Calculated properties

## quadruple perovskite BiMn3Cr4O12
r2SCAN+U results
remark: the magnetic order is undecided
net moment: 1.20 μB/atom

## hexagonal Na6Li6Mg [No. 191]
DFT (r2SCAN) results
net moment: 0.00 μB/atom

## trigonal TiNbCl [No. 164]
vdW-DF-cx results
net moment: 0.00 μB/atom

## Y2ThSi3 [Cmcm]
DFT (r2SCAN) results
net moment: 0.00 μB/atom